Calculated properties

Compound  Space group  Theory  Calculated least direct gap [eV]  Calculated band gap with spin-orbit coupling [eV]
tetragonal Cd2Na2CsF7  I4/mmm  HSE  6.89  5.50